Simulation summary

Crystal & Space group & Case & Method & Remark & Result & experiment \\
\hline
HfCa$_3$Sr$_3$O$_8$ & C2/m, #12 & +2% uniaxial strain along [001] & mBJ & - & computed smallest direct gap 5.522 eV & - \\
Mn2SiGe & P21 & - & SevenNet-0 (machine-learned potential) & - & volume 12 Å³ per atom & - \\
Os$_3$MnHf$_2$ & R$\bar{3}$m, #166 & - & PET-OMat-S (machine-learned potential) & without LO-TO splitting & highest zone-center phonon frequency 283 cm⁻¹ & - \\
Pt & R-3m & - & r2SCAN meta-GGA & - & density of states within about 0.2 eV of the Fermi level 1.684 states/eV per atom; mean Fermi velocity 3.838 10⁵ m/s; energy relative to the fcc structure 37.91 meV/atom & - \\
In$_2$Rh & I4/mcm, #140 & - & r2SCAN+rVV10 & - & density of states within about 0.4 eV of the Fermi level 0.474 states/eV per atom & - \\
ordered Al$_{0.75}$Ga$_{0.25}$PS$_3$Se & P1, #1 & -1% biaxial strain in the (001) plane & HSE06 hybrid DFT & - & computed band gap 3.1 eV & - \\
Ti$_2$In$_2$O$_7$ & C2/m, #12 & - & DFT (PBEsol) & - & bulk modulus 135 GPa & - \\
Ba2IrO4 & P4/mmm & - & r2SCAN meta-GGA & - & volume 19 Å³ per atom & - \\
C$_3$H$_9$ClGe & P2$_1$/m, #11 & at 4 GPa & GLLB-SC & - & hole mass (harmonic mean over directions) 1.471 m_e & - \\
cubic MoC & Fm-3m & - & r2SCAN meta-GGA & - & density 8.626 g/cm³; mean distance to the nearest neighbour 2.182 Å; lattice constant a 4.364 Å; shortest distance from Mo to another atom 2.182 Å & density 9.15 g/cm³ (fcc), a = 4.273 Å (Fm-3m, 298 K) \\
ZrPdSi3 & P2/m & - & r2SCAN+rVV10 & - & density of states within about 0.2 eV of the Fermi level 0.229 states/eV per atom & - \\
MnCsC$_3$N$_3$ & Fm$\bar{3}$m, #225 & - & DFT (PBEsol) & - & lattice constant a 9.963 Å; density 3.572 g/cm³; mean distance to the nearest neighbour 1.573 Å & - \\
NiMnCo$_2$Ru$_4$ & Amm2, #38 & - & r2SCAN+rVV10 & - & net magnetic moment 0.7 μB per atom & - \\
Bi2AlS4I & C2/m & +1% biaxial strain in the (001) plane & r2SCAN meta-GGA & - & onset of strong absorption (10 per μm) 2.622 eV; reflectance at 589 nm 31.03 %; refractive index at 589 nm 3.514; extinction coefficient at 589 nm 0.072; refractive index at 193 nm 1.381; extinction coefficient at 193 nm 1.360 & - \\
Pd$_4$RuFe$_5$ & Cmmm, #65 & - & DFT (PBEsol) & - & density 10.35 g/cm³; mean distance to the nearest neighbour 2.605 Å; lattice constant a 3.758 Å; lattice constant b 18.77 Å; lattice constant c 3.669 Å; mean distance from the Ru site to its 12 nearest neighbours 2.615 Å & - \\
ordered W$_{0.75}$Mo$_{0.25}$O$_3$ & I4mm, #107 & at 3 GPa & GW (G0W0 from HSE06) & - & computed smallest direct gap 1.458 eV & - \\
Cu$_6$CaSi$_2$ & P4/mmm, #123 & - & LAK & - & computed band gap 0.0 eV & - \\
InCuPd$_2$ & Fm$\bar{3}$m, #225 & - & HSE06 hybrid DFT & doubtful: it includes the strain energy of another functional's geometry & formation energy -0.6 eV per atom & - \\
ordered Mg$_{0.5}$Zn$_{0.5}$O & C2/m, #12 & at 4 GPa & rigid-ion Morse (force field) & - & volume 9 Å³ per atom & - \\
Mn5Fe3 & Cmmm & - & PBEsol+SOC & - & density of states within about 0.2 eV of the Fermi level 1.504 states/eV per atom; largest spin moment on one atom 0.001 μB & - \\
ordered AlAs$_{0.8}$Sb$_{0.2}$ & I$\bar{4}$, #82 & - & r2SCAN meta-GGA & - & shear modulus (Hill average) 42.14 GPa; Young's modulus (Hill average) 105.7 GPa; elastic constant C11 119.0 GPa; elastic constant C12 42.99 GPa; elastic constant C13 52.20 GPa & - \\
Mg2Hg5Se2Te5 & R3m & - & PET-OMat-S (machine-learned potential) & - & formation energy -0.4 eV per atom & - \\
4H-GeC & - & -1.5% uniaxial strain along [0001] & r2SCAN meta-GGA & - & mean electron effective mass 0.35 electron masses & - \\
HfAlCN & P3m1 & - & r2SCAN meta-GGA & doubtful & formation energy -0.6 eV per atom & - \\
ordered HfTa$_3$Si$_{0.5}$Ge$_{1.5}$ & C2, #5 & - & DFT (PBEsol) & - & density of states within about 0.4 eV of the Fermi level 0.566 states/eV per atom & - \\
SnInAg$_6$ & P$\bar{6}$m2, #187 & - & DFT-LDA & doubtful: it includes the strain energy of another functional's geometry & formation energy 0.0 eV per atom & - \\
MgBrI & P6$_3$mc, #186 & at 4 GPa & DFT-LDA & - & volume 26 Å³ per atom & - \\
CuVTe$_2$ & P2$_1$/m, #11 & - & HSE06 hybrid DFT & - & net magnetic moment 0.5 μB per atom & - \\
Al$_2$Cd$_2$S$_2$Se$_3$ & P$\bar{3}$m1, #164 & on the lattice of Mg2Al2S2Se3 & DD-RSH-CAM & - & computed smallest direct gap 2.084 eV & - \\
ordered In$_{0.5}$Ga$_{0.5}$F$_3$ & R$\bar{3}$, #148 & - & DFT (PBEsol) & doubtful & hole mass (harmonic mean over directions) 3.318 m_e & - \\
B2SbAs & Cm & Cm order with 50% unlike pairs & PET-MAD-S 1.6 (machine-learned potential) & - & volume 16 Å³ per atom & - \\
Zr$_3$SSe$_5$ & Cm, #8 & - & rev-vdW-DF2 & - & volume 25 Å³ per atom & - \\